DFT results

interstitial C near the interface of SiO2 on 4H-SiC(11-20), 6.3 Å into the 4H-SiC from interface 2, bonded to 1 C + 2 Si at charge +2, bonded to 1 C + 3 Si at charge -2
functional: HSE
remark: one site in one model; this method missed its lab check; includes rebonding
vertical +1 → 0 trap level referenced to the VBM of 4H-SiC: 2.15 eV
E_relax after vertical transition (+1 → 0): 0.55 eV
vertical 0 → +1 trap level referenced to the VBM of 4H-SiC: 1.03 eV
E_relax after vertical transition (0 → +1): 0.57 eV
mass-weighted atomic displacement on charge capture or emission, ΔQ (+1/0): 10.0 amu^½ Å

clean AlN(10-10), surface Al atom (bonded to 3 N, and to O of the adsorbate; level with the adsorbate-free surface's top heavy atom) beside intact adsorbed N2O, surface concentration Γ = 1.08 nm⁻²
functional: r²SCAN ΔSCF on r²SCAN+rVV10 geometries
remark: its lab check passed, but had no case like this
Al 2p3/2 BE shift from the substrate signal: 0.72 eV
ΔBE_initial(Al 2p3/2) vs. substrate peak: 0.42 eV
final-state relaxation term in BE(Al 2p3/2) − BE(substrate Al 2p3/2): 0.30 eV

single Rh atom adsorbed on Ag(111)
functional: transition-state theory on RPBE with r²SCAN+rVV10's prefactor
remark: the same calculation in r2SCAN+rVV10 missed its lab check on barriers; only a scale, as the barrier is under 3 kT
Γ_hop per path in the easiest direction at 25 °C: 5.4e+11 s⁻¹
Γ_hop per path in the easiest direction at 100 °C: 6.9e+11 s⁻¹
Γ_hop per path in the easiest direction at 250 °C: 9.2e+11 s⁻¹
Γ_hop per path in the easiest direction at 400 °C: 1.1e+12 s⁻¹

perovskite CaTiO3 with 2 In substituting for Ti and 1 O vacancy per 8 formula units, lowest-energy configuration found, zero stress, space group P1
functional: HSE06 on r²SCAN+rVV10 geometries
remark: not checked against measurements
calculated band-gap energy: 3.86 eV

bare (100) face of diamond, reconstructed 2×1 with symmetric dimers, surface C atom (bonded to H and 3 C; 0.1 Å above the adsorbate-free surface's top heavy atom) beside reacted EtOH (split into C2H5O (on C) and H (on C)), surface concentration Γ = 0.99 nm⁻²
functional: r²SCAN+rVV10
remark: other products may be lower
bonded C–H distance: 1.09 angstrom
minimum bond distance r_min(C–C): 1.53 angstrom
upper end of the C–C bond-length range: 1.63 angstrom

α-cristobalite SiO2(101) slab with 4.9 single Si–OH groups per square nanometer of surface, reaction O-SiHCl(OH)* + H2O → O-SiH(OH)2* + HCl (co-reactant's ligand exchange; following O-H* + SiHCl3 → O-SiHCl2* + HCl and then O-SiHCl2* + H2O → O-SiHCl(OH)* + HCl; the grafted Si is bonded to one O of the surface), in-plane supercell area of 1.63 nm²
functional: rev-vdW-DF2//r²SCAN+rVV10
remark: r2SCAN+rVV10 missed its lab check on barriers; a higher saddle may lie on the way
activation energy from the adsorbed state: 1.02 eV
E(TS) − E(separated reactants): 0.31 eV
ΔE‡_rev (adsorbed products → TS): 0.67 eV

amorphous phase of In-Ga-Zn-O with 2:1:2 cation stoichiometry, H atom (of a hydroxyl; nearest O at 1.000 and 1.70 Å; its O has Ga at 1.82 Å (which has 4 O), Zn at 1.99 Å (4 O)) at interstitial H (charge -1; as a hydroxyl; nearest metals Ga at 2.3 Å, Zn at 2.4 Å, In at 2.9 Å, Zn at 3.1 Å and In at 3.3 Å)
functional: HSE06 on r²SCAN geometries
remark: such values missed their lab check, which had only other elements; a learned potential made the glass; the structure isn't a minimum in HSE06; metals trap two of the electrons, and in HSE06 such forms are almost never as stable as charge +1; includes a lasting rearrangement of the glass
²H quadrupole coupling C_Q (eQV_zz/h): 0.194 MHz
EFG asymmetry parameter η: 0.17

hexagonal La2O3 in P-3m1, Si on La's site next to a vacancy of O, charge 0, spin 1/2, on the O site with 4 La at a mean 2.39 Å, about Cs symmetry, nucleus: Si with 3 O at 1.71 to 1.74 Å, part of the defect, 3.96 Å from the atom with the most spin
functional: r²SCAN on HSE06 geometries
remark: this charge is never the stable one; the isotropic part lacks core polarization
A_iso(²⁹Si): -40.9 MHz
anisotropic HF interaction constant b for ²⁹Si (defined by A∥ = a + 2b): -2.04 MHz

a free-standing (110) film of 10 cation layers cut from rock salt (Fm-3m) ZnO, 2×2 cell, with 3 H2O taken up on each face per 51 Å² cell
functional: r²SCAN+rVV10
remark: not checked against measurements
effective coordination number (ECoN) of cation layer 1, counted from the surface (average of the two surfaces): 4.4
effective coordination number (ECoN) of cation layer 2, counted from the surface (average of the two surfaces): 5.8
effective coordination number (ECoN) of cation layer 3, counted from the surface (average of the two surfaces): 6.0
effective coordination number (ECoN) of cation layer 4, counted from the surface (average of the two surfaces): 6.0
effective coordination number (ECoN) of cation layer 5, counted from the surface (average of the two surfaces): 6.0

a Ge vacancy near the interface of Al2O3 on Ge(001), 3.3 Å into the Ge from interface 1, the upper (001) face of Ge against Al2O3, at a site bonded to 4 Ge
functional: HSE
remark: one site in one model; includes a wider rearrangement of the stack; the defect moves or rebonds away from this site; its rebonding leaves an atom further out short of a bond; not converged with the cell's size; a charge may be bound only by the small cell; this method missed its lab check
effective correlation energy U_eff at charge state 0: 0.72 eV
effective correlation energy U_eff at charge state -1: 0.09 eV

amorphous In-Ga-Zn oxide (In:Ga:Zn = 3:2:1), O atom (bonded to 4 In; 2.75 Å from the defect) at interstitial H (charge +1; as a hydroxyl; nearest metals Ga at 2.5 Å, In at 2.6 Å, In at 2.8 Å, In at 3.1 Å and In at 3.3 Å)
functional: HSE06 on r²SCAN geometries
remark: such values missed their lab check; a learned potential made the glass
¹⁷O quadrupolar coupling constant C_Q: -2.78 MHz

adsorbed SiH3I on Co/Si-terminated CoSi2(110)
functional: detailed balance with unit sticking on rev-vdW-DF2
remark: this method missed its lab check on binding energies
common logarithm of the desorption rate coefficient k_des in s⁻¹ at 200 °C: 1.6
common logarithm of the desorption rate coefficient k_des in s⁻¹ at 300 °C: 4.2
common logarithm of the desorption rate coefficient k_des in s⁻¹ at 400 °C: 5.9

short-circuited TiN(111)/Pca2_1-Hf0.5Zr0.5O2(001)/TiN(111) heterostructure with each electrode terminated by its N plane, 8 cation planes thick, ordered alloy, rock-salt TiN strained to fit the film, abrupt single-domain model, polarization counted from cubic fluorite, with 1 O added for each outermost cation at its top interface, polarized away from the top interface
functional: r²SCAN+rVV10
remark: not checked against measurements; an electrode reconstructed; an electrode reconstructed in the reference capacitor; includes any change in the interface's reconstruction
uncorrected change in energy on oxygen uptake by the stoichiometric interface, with O2 at 0 K as reference: -2.69 eV per O added

W(110) with no preadsorbed species, band of the bend of CH bonded to two C and W (mixed with the C-N stretch of NH bonded to C and two W; the 2nd highest in wavenumber of 7 such; 2 modes per cell) at the reacting site after the step aniline → NHPh* + H* (aniline dissociates at a bond to H), in-plane cell area of 1.1 nm²
functional: rev-vdW-DF2
remark: not checked against measurements; the product may have lower forms
IR band intensity per simulation cell (electric field along the surface normal): 0.2 km/mol

pristine (010) facet of β-phase Ga2O3, C atom (bonded to H and 2 C; one of 3 alike) of intact adsorbed pyridine, surface concentration Γ = 0.73 nm⁻²
functional: r²SCAN ΔSCF on r²SCAN+rVV10 geometries
remark: its lab check passed, but had no case like this; the surface is metastable, as it has a lower form
binding energy Eb of the carbon 1s level with respect to the vacuum level of the surface without adsorbates (calibrated to one measured line): 291.53 eV

amorphous phase of In-Ga-Zn-O with 3:1:1 cation stoichiometry, O atom (bonded to 1 In and 2 Ga at 1.85 to 2.12 Å), quenched sample no. 5, free of defects
functional: HSE06 on r²SCAN geometries
remark: such values missed their lab check; a learned potential made the glass
¹⁷O quadrupolar coupling constant C_Q: 4.81 MHz